Relaxed structures from a DFT study of Mg on Ga's site at the P core of the 30° Shockley partial in GaP (F-43m)

They can include metastable forms and reference structures, such as a clean host or a free molecule. Learned potentials proposed many of the starting structures, and made any amorphous part.

The defect in the dipole's cell (Ga287MgP288, charge -1), relaxed in r2SCAN:
576
Lattice="20.6184 -18.908 0.9328 19.5518 18.908 -0.8187 0 0 15.4207" pbc="T T T"
P 12.014 9.048 -0.352
Ga 27.619 9.829 -0.268
P 16.525 5.887 -0.185
Ga 25.437 6.671 -0.194
P 18.736 9.028 -0.158
P 25.409 9.027 -0.195
Ga 14.258 9.824 -0.23
P 14.286 12.191 -0.2
Ga 23.282 3.528 -0.095
P 23.22 5.886 -0.146
Ga 18.755 6.667 -0.149
Ga 20.963 9.811 -0.149
P 20.966 12.171 -0.112
Ga 16.528 12.97 -0.125
Ga 23.187 12.957 -0.135
P 23.209 15.315 -0.058
P 16.592 15.331 -0.039
Ga 18.834 16.132 -0.011
Ga 14.589 0.36 0.06
Ga 25.827 -2.744 0.225
P 12.471 -0.513 0.182
Ga 12.512 -2.827 0.316
P 30.427 -3.446 0.385
Ga 10.315 -6.056 0.468
Ga 30.409 -5.832 0.475
P 10.35 -3.749 0.492
P 8.068 -6.742 0.583
Ga 5.861 -2.789 0.705
Ga 32.695 -2.7 0.826
P 5.869 -0.415 0.87
Ga 3.736 0.426 0.955
P 39.642 -0.407 1.067
Ga 37.44 0.394 1.122
P 32.87 -0.354 1.23
P 4.053 2.774 1.161
Ga 6.33 3.539 1.216
P 6.383 5.905 1.316
Ga 33.164 3.603 1.444
P 33.201 5.952 1.481
Ga 8.637 6.671 1.489
Ga 10.893 9.862 1.55
P 10.973 2.673 1.586
P 30.953 2.887 1.61
P 13.154 5.881 1.642
Ga 28.758 6.728 1.615
P 28.743 9.072 1.638
P 9.185 -0.623 1.706
Ga 13.197 3.511 1.703
P 26.558 5.901 1.725
Ga 15.391 6.668 1.727
P 15.382 9.034 1.711
Ga 24.297 9.808 1.741
P 17.715 2.742 1.825
P 24.404 2.747 1.836
Ga 19.937 3.526 1.841
Ga 26.613 3.539 1.776
P 19.88 5.885 1.787
Ga 22.103 6.667 1.782
P 22.076 9.026 1.775
Ga 17.617 9.815 1.767
P 17.634 12.179 1.804
P 24.291 12.163 1.775
Ga 19.865 12.966 1.826
P 28.888 -0.389 1.88
Ga 24.534 0.388 1.932
P 19.915 15.328 1.91
Ga 22.141 16.129 1.896
P 15.666 -0.405 2.03
P 22.324 -0.404 1.966
Ga 11.306 0.337 1.988
Ga 17.865 0.386 1.989
P 18.011 -16.145 2.124
Ga 20.234 -15.346 2.092
P 20.235 -3.546 2.102
Ga 15.779 -2.762 2.136
Ga 22.457 -2.761 2.104
P 20.298 -12.985 2.165
Ga 15.865 -12.184 2.224
Ga 22.53 -12.198 2.174
P 15.869 -9.83 2.248
P 22.551 -9.836 2.2
Ga 24.787 -9.052 2.241
Ga 18.089 -9.046 2.203
P 18.069 -6.688 2.186
P 24.779 -6.689 2.215
Ga 20.291 -5.903 2.169
P 13.588 -3.597 2.247
P 26.974 -3.533 2.194
Ga 29.205 -2.707 2.236
Ga 30.941 0.629 2.242
Ga 13.622 -5.942 2.279
Ga 27.014 -5.894 2.283
Ga 9.189 -2.906 2.35
P 29.276 -9.855 2.385
Ga 11.419 -9.078 2.38
P 11.407 -6.734 2.412
P 31.533 -6.664 2.438
Ga 6.954 -5.966 2.524
Ga 33.785 -5.911 2.649
P 6.968 -3.619 2.58
P 33.839 -3.548 2.735
Ga 7.199 0.377 2.67
Ga 36.104 -2.778 2.829
P 2.713 -0.41 2.884
Ga 0.523 0.403 2.931
P 36.338 -0.419 3.033
Ga 34.146 0.362 3.128
P 7.49 2.706 3.135
P 34.248 2.753 3.329
Ga 9.78 3.432 3.443
P 9.77 5.83 3.442
Ga 32.097 6.719 3.43
Ga 29.886 3.696 3.55
P 29.858 6.018 3.543
Ga 12.009 6.657 3.545
P 12.013 9.04 3.503
Ga 14.255 9.824 3.626
Ga 27.633 9.833 3.585
P 14.343 2.734 3.681
P 27.726 2.758 3.696
Ga 16.579 3.52 3.734
P 16.523 5.883 3.671
P 23.227 5.89 3.707
Ga 18.755 6.667 3.707
Ga 25.445 6.681 3.658
P 18.738 9.029 3.696
P 25.416 9.038 3.658
Ga 20.966 9.815 3.706
P 14.277 12.193 3.657
P 20.978 12.178 3.742
Ga 16.519 12.968 3.734
Ga 23.204 12.967 3.719
Ga 27.802 0.375 3.824
P 21.072 2.743 3.778
Ga 23.286 3.53 3.757
P 16.574 15.33 3.826
P 23.254 15.332 3.792
P 19.015 -0.405 3.905
P 25.607 -0.402 3.898
Ga 14.475 0.38 3.92
Ga 21.215 0.386 3.887
Ga 18.812 16.128 3.85
P 21.329 -16.138 4.016
Ga 23.569 -15.34 4.026
Ga 19.118 -2.762 4.024
P 12.234 -0.428 4.039
Ga 16.904 -15.351 4.068
P 16.963 -12.987 4.135
P 23.64 -12.979 4.106
Ga 19.185 -12.197 4.101
P 19.201 -9.835 4.128
Ga 21.428 -9.05 4.124
P 21.413 -6.69 4.105
Ga 16.958 -5.911 4.118
Ga 23.643 -5.907 4.127
P 16.909 -3.555 4.057
P 23.589 -3.549 4.054
Ga 12.447 -2.779 4.144
Ga 25.817 -2.752 4.087
Ga 25.884 -12.2 4.165
P 25.915 -9.831 4.183
Ga 14.764 -9.062 4.192
P 14.748 -6.714 4.187
P 28.17 -6.661 4.237
P 30.441 -3.442 4.236
P 12.548 -9.848 4.276
Ga 28.159 -9.04 4.286
Ga 10.267 -5.911 4.331
Ga 30.413 -5.83 4.328
P 8.063 -6.723 4.438
P 10.23 -3.527 4.356
Ga 5.934 -2.794 4.553
Ga 32.731 -2.732 4.669
P 6.166 -0.425 4.663
Ga 31.01 0.625 4.723
Ga 3.93 0.396 4.768
P 39.573 -0.41 4.945
Ga 37.375 0.397 5.009
P 4.087 2.761 5.004
P 33.06 -0.412 5.076
Ga 6.349 3.53 5.059
P 6.393 5.9 5.158
Ga 33.185 3.608 5.28
P 33.209 5.955 5.339
Ga 8.645 6.66 5.332
P 30.988 2.87 5.428
Ga 10.893 9.861 5.403
P 10.938 2.669 5.48
P 13.146 5.872 5.504
Ga 28.754 6.738 5.494
P 28.743 9.08 5.502
Ga 13.19 3.498 5.578
Ga 26.605 3.545 5.612
P 19.884 5.887 5.641
P 26.555 5.906 5.58
Ga 15.389 6.663 5.584
Ga 22.107 6.668 5.634
P 15.381 9.03 5.564
P 22.078 9.027 5.629
Ga 17.618 9.813 5.621
Ga 24.299 9.807 5.597
P 24.291 12.163 5.634
P 29.064 -0.338 5.726
P 17.728 2.744 5.68
P 24.398 2.748 5.692
Ga 19.949 3.527 5.695
P 17.638 12.176 5.656
Ga 19.87 12.967 5.677
Ga 22.152 16.135 5.736
P 15.681 -0.409 5.817
P 22.31 -0.406 5.837
Ga 17.881 0.388 5.802
Ga 24.508 0.389 5.813
P 19.924 15.329 5.754
P 17.995 -16.143 5.984
Ga 20.222 -15.343 5.952
P 20.291 -12.982 6.023
Ga 22.522 -12.19 6.031
P 18.072 -6.69 6.048
Ga 20.293 -5.906 6.028
P 13.583 -3.576 6.05
P 20.237 -3.548 5.965
P 26.995 -3.512 6.045
Ga 15.785 -2.766 5.971
Ga 22.456 -2.762 5.964
Ga 11.18 0.358 6.024
Ga 15.872 -12.186 6.08
P 15.875 -9.834 6.11
P 22.55 -9.828 6.056
Ga 18.093 -9.047 6.063
Ga 24.787 -9.044 6.098
P 24.785 -6.679 6.07
Ga 13.623 -5.931 6.109
Ga 27.023 -5.878 6.136
Ga 29.234 -2.675 6.084
P 29.279 -9.863 6.233
Ga 11.422 -9.08 6.204
P 11.413 -6.735 6.207
P 31.53 -6.664 6.293
Ga 6.954 -5.971 6.39
Ga 9.163 -2.89 6.397
Ga 33.781 -5.909 6.514
P 6.952 -3.625 6.472
P 33.826 -3.545 6.614
Ga 36.087 -2.767 6.697
P 2.761 -0.401 6.669
Ga 0.559 0.403 6.735
Ga 7.084 0.408 6.703
P 36.266 -0.403 6.932
P 7.462 2.74 7.01
P 9.16 -0.595 7.067
Ga 34.057 0.421 7.052
P 34.235 2.785 7.197
Ga 9.765 3.463 7.332
P 9.763 5.852 7.3
Ga 32.09 6.728 7.285
Ga 29.893 3.594 7.385
P 29.873 5.952 7.39
Ga 12.008 6.666 7.404
P 12.014 9.047 7.356
Ga 27.623 9.833 7.442
P 14.373 2.74 7.538
P 27.708 2.775 7.542
P 16.532 5.895 7.527
Ga 25.44 6.674 7.516
P 25.412 9.031 7.515
Ga 14.259 9.823 7.481
P 14.286 12.19 7.509
Ga 27.88 0.423 7.619
P 21.071 2.743 7.637
Ga 16.596 3.536 7.588
Ga 23.286 3.531 7.615
P 23.223 5.889 7.564
Ga 18.763 6.673 7.562
P 18.74 9.033 7.552
Ga 20.967 9.815 7.561
P 20.971 12.175 7.598
Ga 16.528 12.969 7.585
Ga 23.193 12.961 7.575
P 25.667 -0.39 7.728
Ga 14.635 0.392 7.748
Ga 21.188 0.384 7.747
P 16.593 15.331 7.671
P 23.216 15.32 7.65
Ga 18.834 16.132 7.7
P 12.48 -0.444 7.813
P 18.981 -0.402 7.76
P 21.339 -16.139 7.86
Ga 16.903 -15.347 7.933
Ga 23.579 -15.343 7.868
P 16.893 -3.549 7.911
P 23.599 -3.542 7.909
Ga 19.106 -2.759 7.877
Ga 25.828 -2.743 7.936
P 16.963 -12.985 7.996
P 23.643 -12.981 7.951
Ga 19.185 -12.196 7.961
Ga 25.889 -12.206 8.012
P 19.205 -9.835 7.986
P 25.916 -9.835 8.033
Ga 14.753 -9.055 8.043
Ga 21.431 -9.047 7.983
P 14.732 -6.702 8.035
P 21.419 -6.687 7.962
Ga 16.947 -5.906 7.973
Ga 23.649 -5.902 7.983
Ga 12.503 -2.808 7.992
P 12.529 -9.825 8.134
Ga 28.157 -9.038 8.131
P 28.166 -6.66 8.088
P 30.426 -3.444 8.095
Ga 10.322 -6.054 8.176
Ga 30.408 -5.831 8.184
P 10.352 -3.74 8.19
P 8.074 -6.735 8.293
Ga 5.87 -2.786 8.416
Ga 32.694 -2.7 8.536
P 5.915 -0.409 8.558
Ga 3.766 0.425 8.653
P 39.642 -0.408 8.78
Ga 37.44 0.395 8.834
P 32.868 -0.354 8.942
P 4.059 2.776 8.867
Ga 6.332 3.546 8.931
P 6.384 5.912 9.021
Ga 33.164 3.604 9.155
P 33.201 5.953 9.193
Ga 8.634 6.691 9.182
P 9.235 -0.593 9.332
P 10.984 2.701 9.312
P 30.952 2.888 9.321
Ga 28.759 6.732 9.325
P 28.745 9.078 9.349
Ga 10.894 9.868 9.257
Ga 13.212 3.528 9.427
P 13.161 5.895 9.355
P 26.559 5.904 9.435
Ga 15.399 6.677 9.44
P 15.386 9.041 9.421
P 17.726 2.748 9.54
P 24.405 2.749 9.547
Ga 26.614 3.541 9.487
P 19.885 5.89 9.498
Ga 22.108 6.672 9.492
P 22.081 9.031 9.485
Ga 17.622 9.82 9.477
Ga 24.303 9.815 9.452
P 17.638 12.183 9.514
P 24.299 12.172 9.484
Ga 19.869 12.969 9.536
P 28.888 -0.388 9.592
Ga 24.534 0.39 9.645
Ga 19.946 3.531 9.553
P 19.921 15.331 9.619
Ga 22.149 16.131 9.606
P 15.682 -0.401 9.717
P 22.324 -0.403 9.68
Ga 11.348 0.369 9.677
Ga 17.878 0.391 9.684
P 18.011 -16.145 9.836
Ga 20.234 -15.345 9.804
P 20.236 -3.544 9.815
Ga 15.782 -2.759 9.838
Ga 22.458 -2.759 9.816
P 20.298 -12.984 9.877
Ga 15.865 -12.184 9.936
Ga 22.53 -12.198 9.886
P 22.552 -9.835 9.912
Ga 18.09 -9.045 9.915
P 18.07 -6.688 9.899
P 24.779 -6.688 9.926
Ga 20.292 -5.902 9.881
P 13.585 -3.58 9.928
P 26.974 -3.532 9.905
Ga 29.206 -2.707 9.946
P 15.871 -9.829 9.961
Ga 24.788 -9.051 9.952
Ga 13.621 -5.929 9.972
Ga 27.015 -5.893 9.993
Ga 9.204 -2.876 10.046
Ga 30.94 0.63 9.953
P 29.275 -9.841 10.082
Ga 11.419 -9.067 10.092
P 11.406 -6.718 10.127
P 31.534 -6.659 10.146
Ga 6.963 -5.954 10.235
P 6.984 -3.603 10.288
Ga 33.787 -5.908 10.359
P 33.84 -3.546 10.445
Ga 7.235 0.401 10.36
Ga 36.105 -2.777 10.539
P 2.736 -0.407 10.585
Ga 0.539 0.403 10.636
P 36.338 -0.418 10.743
Ga 34.145 0.363 10.839
P 7.506 2.729 10.839
P 34.248 2.754 11.04
P 9.763 5.888 11.127
Ga 32.097 6.724 11.14
Ga 9.786 3.512 11.155
P 12.017 9.057 11.211
Ga 29.885 3.698 11.261
P 29.858 6.021 11.253
Ga 12.013 6.677 11.255
Ga 14.259 9.833 11.337
Ga 27.635 9.842 11.295
P 14.351 2.743 11.395
P 27.726 2.759 11.407
Ga 16.579 3.529 11.446
P 16.529 5.892 11.383
P 23.229 5.892 11.418
Ga 18.759 6.672 11.418
Ga 25.446 6.684 11.368
P 18.742 9.034 11.407
P 25.419 9.042 11.369
Ga 20.97 9.819 11.416
P 14.28 12.201 11.367
Ga 16.523 12.973 11.444
Ga 23.207 12.972 11.429
Ga 27.801 0.376 11.535
P 21.072 2.744 11.491
Ga 23.286 3.532 11.469
P 20.982 12.182 11.452
P 16.577 15.334 11.536
P 23.261 15.336 11.502
P 19.003 -0.401 11.617
P 25.606 -0.403 11.611
Ga 14.491 0.381 11.6
Ga 21.207 0.387 11.598
Ga 18.816 16.131 11.559
P 21.334 -16.138 11.725
Ga 23.574 -15.341 11.736
Ga 19.112 -2.758 11.733
P 12.299 -0.416 11.663
Ga 16.904 -15.35 11.779
P 16.964 -12.986 11.847
P 23.643 -12.98 11.815
Ga 19.185 -12.196 11.813
P 19.201 -9.834 11.84
Ga 21.429 -9.049 11.836
P 21.412 -6.689 11.817
Ga 16.953 -5.904 11.827
Ga 23.643 -5.907 11.839
P 16.901 -3.549 11.766
P 23.588 -3.548 11.767
Ga 25.817 -2.753 11.799
Ga 12.458 -2.745 11.83
Ga 25.888 -12.199 11.876
P 25.917 -9.83 11.893
Ga 14.761 -9.051 11.899
P 14.741 -6.7 11.89
P 28.172 -6.66 11.946
P 30.442 -3.441 11.946
P 12.547 -9.842 11.986
Ga 28.16 -9.039 11.993
Ga 10.264 -5.872 12.045
Ga 30.414 -5.829 12.038
P 8.067 -6.713 12.149
P 10.228 -3.479 12.075
Ga 5.944 -2.786 12.264
Ga 32.732 -2.731 12.379
P 6.197 -0.419 12.367
Ga 31.009 0.626 12.434
Ga 3.951 0.396 12.474
P 39.58 -0.408 12.649
Ga 37.381 0.398 12.716
P 4.091 2.761 12.713
P 33.059 -0.411 12.786
Ga 6.353 3.527 12.773
P 6.397 5.899 12.868
Ga 33.185 3.61 12.99
P 33.209 5.957 13.047
Ga 8.647 6.671 13.043
P 10.905 2.776 13.117
P 30.988 2.871 13.138
Ga 10.894 9.866 13.115
P 13.157 5.894 13.211
Ga 28.753 6.74 13.204
P 28.742 9.082 13.212
Ga 13.153 3.522 13.268
Ga 26.604 3.545 13.323
P 26.554 5.906 13.291
Ga 15.392 6.676 13.294
Ga 22.105 6.667 13.345
P 15.386 9.041 13.274
P 22.076 9.025 13.34
Ga 17.622 9.819 13.331
Ga 24.296 9.805 13.307
P 24.286 12.158 13.346
P 29.065 -0.339 13.437
P 17.721 2.743 13.391
P 24.397 2.748 13.403
Ga 19.942 3.526 13.407
P 19.882 5.885 13.352
P 17.641 12.181 13.366
Ga 19.872 12.97 13.387
Ga 22.155 16.136 13.446
P 15.661 -0.405 13.534
P 22.302 -0.406 13.549
Ga 17.861 0.385 13.518
Ga 24.502 0.388 13.524
P 19.927 15.331 13.464
P 17.998 -16.142 13.694
Ga 20.225 -15.343 13.661
P 20.294 -12.982 13.733
Ga 22.526 -12.191 13.741
Ga 20.288 -5.903 13.739
P 20.23 -3.545 13.675
Ga 15.771 -2.76 13.681
Ga 22.451 -2.762 13.675
Mg 11.123 0.373 13.714
Ga 15.87 -12.18 13.79
P 15.872 -9.827 13.819
P 22.552 -9.829 13.766
Ga 18.09 -9.043 13.773
Ga 24.79 -9.045 13.809
P 18.066 -6.686 13.758
P 24.787 -6.68 13.781
Ga 13.618 -5.915 13.816
Ga 27.025 -5.881 13.848
P 13.57 -3.565 13.757
P 26.996 -3.515 13.757
Ga 29.234 -2.675 13.795
P 29.279 -9.855 13.945
Ga 11.419 -9.07 13.912
P 11.408 -6.724 13.914
P 31.531 -6.66 14.004
Ga 6.948 -5.974 14.101
Ga 9.143 -2.862 14.146
Ga 33.782 -5.907 14.225
P 6.944 -3.634 14.184
P 33.827 -3.543 14.324
Ga 36.089 -2.766 14.406
P 2.765 -0.4 14.374
Ga 0.562 0.402 14.441
Ga 7.061 0.385 14.45
P 36.269 -0.402 14.639
P 7.452 2.729 14.723
Ga 34.059 0.421 14.76
P 9.095 -0.607 14.897
P 34.236 2.786 14.905
Ga 9.758 3.475 14.998
P 9.756 5.863 15.019
Ga 32.089 6.729 14.993
Ga 29.892 3.594 15.095
P 29.873 5.951 15.099
Ga 12.004 6.666 15.11
P 14.345 2.721 15.232
Ga 27.879 0.422 15.328
P 21.066 2.74 15.347
P 27.708 2.775 15.252
Ga 16.568 3.523 15.293
P 25.666 -0.391 15.437
P 18.965 -0.401 15.477
Ga 21.176 0.382 15.46
P 21.34 -16.139 15.57
Ga 16.904 -15.346 15.641
Ga 23.581 -15.345 15.578
P 16.883 -3.545 15.622
P 23.598 -3.542 15.618
Ga 19.097 -2.758 15.589
P 16.963 -12.983 15.704
P 23.646 -12.982 15.661
Ga 19.186 -12.195 15.669
Ga 25.894 -12.21 15.723
P 19.204 -9.834 15.694
P 25.918 -9.838 15.746
Ga 21.431 -9.048 15.691
P 14.724 -6.694 15.746
P 21.418 -6.687 15.671
Ga 16.941 -5.902 15.684
Ga 23.648 -5.903 15.693
P 12.527 -9.825 15.839
Ga 14.749 -9.049 15.753
Ga 28.16 -9.044 15.849
P 28.168 -6.665 15.803
